- bilayer of α-In₂Se₃-type In₂S₃, top layer fourfold side down and bottom layer fourfold side up, sliding from AcBbA BcCaB to AcBbA CaAbC stacking, under -2% biaxial strain, stacking listed bottom to top, anions in uppercase: r2SCAN+rVV10 (remark: this method missed its lab check; a layer's own planes slip at some shifts, so it may keep its form only by symmetry) shear domain-wall width w from the Frenkel-Kontorova (FK) model 3.84 nm
- a parallel bilayer of GaSe sliding from AbbA BccB to AbbA CaaC stacking, under a vertical pressure of 1 GPa, sites lettered from the bottom, anions in capitals: rev-vdW-DF2 (remark: the same calculation in r2SCAN+rVV10 missed its lab check; sensitive to the choice of valence shells) shear domain-wall width w from the Frenkel-Kontorova (FK) model 3.32 nm
- antiparallel bilayer of Bi2Se3 sliding from AbCaB CbAcB to AbCaB AcBaC stacking, stacking written from the bottom layer up, anion sites capitalized: optB86b-vdW (remark: the same calculation in r2SCAN+rVV10 missed its lab check; sensitive to the choice of valence shells) shear domain-wall width w from the Frenkel-Kontorova (FK) model 3.30 nm
- a parallel bilayer of MoSi2N4 sliding from AbBcBbA BcCaCcB to AbBcBbA CaAbAaC stacking, under a vertical pressure of 2 GPa, sites lettered from the bottom, anions in capitals: rev-vdW-DF2 (remark: the same calculation in r2SCAN+rVV10 missed its lab check) shear domain-wall width w from the Frenkel-Kontorova (FK) model 5.77 nm
- GaSe-type In₂SSe bilayer (upper layer Se-In-In-S, lower layer S-In-In-Se, from the bottom) sliding from AbbA BccB to AbbA CaaC stacking, stacking written from the bottom layer up, anion sites capitalized: r2SCAN+rVV10 (remark: this method missed its lab check) shear domain-wall width w from the Frenkel-Kontorova (FK) model 3.78 nm